DFT results

Within HSE06, the Mo(i) defect in 4H-SiC (4H polytype, charge +1, spin 1/2, about C3v symmetry, nucleus: Mo with 6 Si at 2.19 to 2.57 Å and 6 C at 2.19 to 2.31 Å, part of the defect and with the most spin) (remark: transition-metal guests' couplings missed their lab check; the orbital term is left out, and may be large) is found to have an isotropic ⁹⁵Mo hyperfine coupling a of 59.5 MHz and an axial ⁹⁵Mo hyperfine coupling b (A∥ = a + 2b) of -19.2 MHz.